DFT results

Nb₄GeC₂Sb in P-6m2, (11-20) slab, 4.9 Å film; r2SCAN+SOC; electronic DOS in a window of about ±0.2 eV centered on the Fermi energy 0.501 states/eV per atom
LiSc₂BiO₆ in R3, antimony-on-bismuth substitution, 14.3% Sb; AM05; calculated widest gap in the density of states around E_F 2.267 eV; calculated HOMO-LUMO energy gap ΔE_HL 2.267 eV
Sr₄IrO₆ in R-3c; r2SCAN+D3(BJ); highest spin moment of any atom 0.514 μB
Hf₄SnSe₁₀ in C2/m, neutral native tin interstitial, 30-atom cell; r2SCAN+D3(BJ); calculated HOMO-LUMO energy gap ΔE_HL 0.000 eV
Ta₂PtAl₃ in R-3m, neutral interstitial nitrogen, 24-atom cell, from the pure elements; DFT (r2SCAN); defect formation energy 0.49 eV
LaYCu2Si2 in P-3m1, (11-20) surface, 6.2 Å film; PET-OMat-S (machine-learned potential) (remark: doubtful: the cells may differ in a second way, such as a distortion that only some of them made, so their differences needn't come from the stated change); surface energy 1.41 J/m2
NbNi₂Al in P4/mmm, (1 1 0) slab, 5.9 Å film; optB88-vdW (remark: doubtful: it includes the strain energy of another functional's geometry); surface energy 2.15 J/m2
Pd3In7 in Im-3m, Ta substituting for In (7-fold site), 1 in 28; SOGGA; electronic DOS in a window of about ±0.4 eV centered on the Fermi energy 0.304 states/eV per atom
MgLaNi4 in F-43m, neutral La vacancy, 24-atom cell, from the pure elements; DFT (LDA) (remark: doubtful: it includes the strain energy of another functional's geometry); defect formation energy 3.09 eV
Ge₂AlTaO₆, bismuth-on-germanium substitution in a sheet, 1 in 6; DFT (LDA); net spin magnetic moment per cell 1 μB; highest spin moment of any atom 0.460 μB
La₃YBiSb₃ in Amm2; PET-OMat-S (machine-learned potential); compression modulus 50 GPa
Ru8BeSn15 in Imm2; hybrid DFT (HSE06); electronic DOS in a window of about ±0.4 eV centered on the Fermi energy 0.449 states/eV per atom
CaAgTl2Al in F222; DFT (LDA); electronic DOS in a window of about ±0.4 eV centered on the Fermi energy 0.376 states/eV per atom
IrBi₂O₆ in Pc, tin-on-bismuth substitution (site 2 of 2), 12.5% Sn; DFT-PBEsol (remark: doubtful: the cells may differ in a second way, such as a distortion that only some of them made, so their differences needn't come from the stated change); electronic DOS in a window of about ±0.4 eV centered on the Fermi energy 0.508 states/eV per atom
Mg₅Zn₂In in Fmmm, neutral native magnesium interstitial, 32-atom cell, from the pure elements; DFT (LDA) (remark: doubtful: it includes the strain energy of another functional's geometry); defect formation energy 0.68 eV
Ca₅ZnO₆ in C2/m, (0 1 0) slab, 10.0 Å film; DFT (r2SCAN); ionization energy 3.51 eV
Cu₃AsS₄ in P-43m, scandium-on-copper substitution, 1 in 12; DFT-PBEsol; electronic DOS in a window of about ±0.4 eV centered on the Fermi energy 0.378 states/eV per atom
AgCu₂Al₄ in R-3m, mercury-on-aluminum substitution (next to 12 Al), 1 in 16; AM05 (remark: doubtful: it includes the strain energy of another functional's geometry); substitution energy 0.55 eV
Sc3Se in Cmcm; DFT-PBEsol; average volume per atom 20.5 Å3/atom
ZrNb₂C₂ in Immm, (1 0 0) slab, 4.8 Å film; DFT (r2SCAN); E_vac − E_F 3.43 eV
SnZnO2 in P-1, (001) surface, 22.2 Å film; PET-OMAD-S (machine-learned potential); surface energy 0.31 J/m2
ScTi₂PtN in I4/mcm, (1 0 0) slab, 11.4 Å film; hybrid DFT (HSE06); electronic DOS in a window of about ±0.2 eV centered on the Fermi energy 0.263 states/eV per atom
TiRhPtZn in I-4m2, Mn substituting for Rh, 12.5% Mn; hybrid DFT (HSE06); electronic DOS in a window of about ±0.4 eV centered on the Fermi energy 0.304 states/eV per atom; spin polarization near the Fermi level 3.40 %; net spin magnetic moment per cell 3.018 μB; highest spin moment of any atom 4.167 μB
SeO2 in Pmc21, Au substituting for Se (site 2 of 2), 1 in 8; r2SCAN+rVV10; substitution energy 3.80 eV
BaRh2Ge2 in I4/mmm, (101) surface, 11.8 Å film; DFT-PBEsol; electronic DOS in a window of about ±0.2 eV centered on the Fermi energy 0.682 states/eV per atom
Cd₉Hg₆Te₂Se₁₃ in Cm, far pair; hybrid DFT (HSE06); lattice constant a 14.56 Å; unit-cell edge length b 13.19 Å; lattice constant c 10.75 Å; minimum Te–Te separation 6.185 Å
Ag8Al in I4/mmm; DFT-PBEsol (remark: without LO-TO splitting); highest phonon wavenumber at q = 0 (without LO–TO splitting) 202 cm-1
Ti₂VSi₃ in Amm2, (0 1 0) slab, 5.6 Å film; DFT (r2SCAN); surface energy 2.17 J/m2
TaNbWAl₉ in Fmm2, neutral tungsten antisite on the aluminum site (next to 8 Al, 2 Nb and 2 Ta), 36-atom cell; DFT (r2SCAN); electronic DOS in a window of about ±0.4 eV centered on the Fermi energy 0.339 states/eV per atom
Zr₄SnC₂Se in P-6m2; DFT (r2SCAN); ΔE_f -1.16 eV per atom
CsAgCdTe₂ in I-4m2, (1 0 0) slab, 4.6 Å film; DFT (r2SCAN); surface energy 0.29 J/m2
MnIrSn in F-43m; TM; electronic DOS in a window of about ±0.4 eV centered on the Fermi energy 0.787 states/eV per atom; spin polarization near the Fermi level -35.28 %; highest spin moment of any atom 3.614 μB